Calculated properties

We ran PBE on Ga6N5P (Cm) (ε_biax = +3% in the (001) plane) and found that its lattice parameter a is 12.71 angstrom, its cell parameter along the b axis is 3.430 angstrom, its unit-cell parameter c is 7.792 angstrom, its density ρ is 5.287 g/cm^3, its mean nearest-neighbor separation is 2.023 angstrom and its shortest N–neighbor distance in the first coordination shell is 1.980 angstrom.
When ordered Hg0.5Zn0.5S (P3m1) (+1.6% axial strain in the [0001] direction) is calculated with PBE, the lattice parameter a is 4.003 angstrom, the unit-cell parameter c is 6.793 angstrom, the density ρ is 5.816 g/cm^3, the mean nearest-neighbor separation is 2.429 angstrom, the shortest Zn–neighbor distance in the first coordination shell is 2.360 angstrom and the distance from zinc to the furthest atom in its first coordination sphere is 2.428 angstrom.
When ordered Ge1.5Si1.5N4 (C2) (ε_biax = +1.2% in the (010) plane) is calculated with PBE, the lattice parameter a is 9.544 angstrom, the cell parameter along the b axis is 6.603 angstrom, the unit-cell parameter c is 6.700 angstrom, the density ρ is 4.562 g/cm^3, the mean nearest-neighbor separation is 1.779 angstrom and the shortest Ge–neighbor distance in the first coordination shell is 1.852 angstrom.
When SnGeSi2O8 (C2) is calculated with r2SCAN, the lattice parameter a is 7.113 angstrom, the cell parameter along the b axis is 7.090 angstrom, the unit-cell parameter c is 7.183 angstrom, the density ρ is 3.442 g/cm^3, the mean nearest-neighbor separation is 1.660 angstrom and the lattice parameter β (conventional cell) is 90.11 °.
We ran PBE on Sr2RhO2S2 (Imm2) (+0.75% axial strain in the [001] direction) and found that its lattice parameter a is 4.013 angstrom, its cell parameter along the b axis is 4.536 angstrom, its unit-cell parameter c is 14.43 angstrom, its density ρ is 4.732 g/cm^3, its mean nearest-neighbor separation is 2.297 angstrom and its shortest S–neighbor distance in the first coordination shell is 2.348 angstrom.
When Cd7SSe2Te4 (Cm) (+0.8% biaxial strain in the (001) plane) is calculated with PBE, the lattice parameter a is 32.64 angstrom, the cell parameter along the b axis is 4.564 angstrom, the unit-cell parameter c is 6.307 angstrom, the density ρ is 5.360 g/cm^3, the mean nearest-neighbor separation is 2.711 angstrom and the shortest S–neighbor distance in the first coordination shell is 2.583 angstrom.
We ran PBEsol on ordered NbAs0.25P0.75 (C2) (ε_biax = +1.5% in the (010) plane) and found that its lattice parameter a is 4.809 angstrom, its cell parameter along the b axis is 11.21 angstrom, its unit-cell parameter c is 4.808 angstrom, its density ρ is 6.914 g/cm^3, its mean nearest-neighbor separation is 2.538 angstrom and its shortest P–neighbor distance in the first coordination shell is 2.517 angstrom.
We ran PBE on Co3PdSb8 (R-3) and found that its lattice parameter a is 9.111 angstrom and its unit-cell parameter c is 10.61 angstrom.
We ran PBEsol on ordered In0.5Ga0.5N (P3m1) and found that its lattice parameter a is 3.354 angstrom, its unit-cell parameter c is 5.501 angstrom, its density ρ is 6.587 g/cm^3, its mean nearest-neighbor separation is 1.993 angstrom, its shortest Ga–neighbor distance in the first coordination shell is 1.923 angstrom and its distance from gallium to the furthest atom in its first coordination sphere is 2.024 angstrom.
We ran PBE+D3(BJ) on MoSeTe (P-6m2) (ε_biax = +1% in the (0001) plane) and found that its lattice parameter a is 3.417 angstrom, its unit-cell parameter c is 13.15 angstrom, its density ρ is 7.554 g/cm^3, its mean nearest-neighbor separation is 2.631 angstrom, its shortest Te–neighbor distance in the first coordination shell is 2.704 angstrom and its distance from tellurium to the furthest atom in its first coordination sphere is 2.704 angstrom.
We ran PBE on RuPt4 (I4/mmm) (+0.75% biaxial strain in the (001) plane) and found that its lattice parameter a is 2.788 angstrom, its unit-cell parameter c is 19.71 angstrom, its density ρ is 19.10 g/cm^3, its mean nearest-neighbor separation is 2.743 angstrom, its shortest Pt–neighbor distance in the first coordination shell is 2.713 angstrom and its distance from platinum to the furthest atom in its first coordination sphere is 2.841 angstrom.
We ran PBE on Mg4GeSiO8 (P3m1) (-1.5% biaxial strain in the (0001) plane) and found that its lattice parameter a is 5.947 angstrom, its unit-cell parameter c is 4.933 angstrom, its density ρ is 3.582 g/cm^3, its mean nearest-neighbor separation is 1.815 angstrom, its shortest Mg–neighbor distance in the first coordination shell is 2.026 angstrom and its distance from magnesium to the furthest atom in its first coordination sphere is 2.237 angstrom.